We ran r²SCAN on Ni₃Ti₂Zr₃ (P6₃/mcm) and found that its volume is 16.6 Å³ per atom. We ran r2SCAN+rVV10 on SnSrKCl₅ (C2/c) and found that its mean Bader basin volume (K) is 22.1 Å³, its mean Bader basin volume (Sr) is 19.0 Å³, its mean Bader basin volume (Sn) is 24.5 Å³ and its mean Bader basin volume (Cl) is 35.4 Å³. When GaCuLa (C2/m) is calculated with r²SCAN, the mean Bader charge (La) is 1.38 e, the mean Bader charge (Cu) is -0.69 e and the mean Bader charge (Ga) is -0.70 e. We ran HSE06 on U₄ThO₁₀ (C2) and found that its computed band gap is 2.54 eV. When NpK₅O₅ (C2) is calculated with r²SCAN, the sizes of spin moments (with spin-orbit coupling, Np) is 1.62 μB. We ran r²SCAN on SnGaZn (I4mm) and found that its electrons per atom (filled shells, Sn 5s) is 1.6, its band centre from the Fermi level (filled shells, Sn 5s) is -6.68 eV, its electrons per atom (filled shells, Sn 5p) is 2.6 and its band centre from the Fermi level (filled shells, Sn 5p) is -3.71 eV. When Ag2CdSiTe3S (Cm) is calculated with r2SCAN + spin-orbit coupling, the valence spin splitting is 68 meV, the valence spin splitting coefficient α is 0.57 eV Å, the conduction spin splitting is 10 meV and the conduction spin splitting coefficient α is 0.55 eV Å. When Pd₂₀Mn₃P₆ (Fm3̄m) is calculated with r²SCAN, the bulk modulus is 169 GPa.